| formula | space group | method | result |
|---|---|---|---|
| monoclinic cesium lithium platinum selenide (CsLiPtSe3) | C2/m, No. 12 | DFT (PBE) | mass density 5.63 g/cm³; E_compound − E_competing phases 73 meV atom⁻¹; crystal binding energy relative to isolated atoms 3.39 eV per atom |
| tetragonal Rb5I3BrCl | I4mm, No. 107 | r2SCAN+rVV10 | mass density 3.44 g/cm³; crystal binding energy relative to isolated atoms 2.99 eV per atom |